First-principles data

PBE gives C15 NaPt2 a lowest Γ-point phonon frequency excluding acoustic modes (imaginary reported as negative) of 71.55 1/cm.
LDA gives As1 B1 (P6_3/mmc) (-1.5% biaxial strain in the (0001) plane) a lowest Γ-point phonon frequency excluding acoustic modes (imaginary reported as negative) of 22.64 1/cm.
PBE predicts that Bi3 Sb1 Y4 (Pm-3m) (+1.5% shear strain between [110] and [001]) has a lowest Γ-point phonon frequency excluding acoustic modes (imaginary reported as negative) of 48.01 1/cm.
PET-OMat-S (machine-learned potential) predicts that Al1 As4 Ga3 (I-42m) (+1.5% biaxial strain in the (100) plane, other dimensions held) has a lowest Γ-point phonon frequency excluding acoustic modes (imaginary reported as negative) of 79.91 1/cm.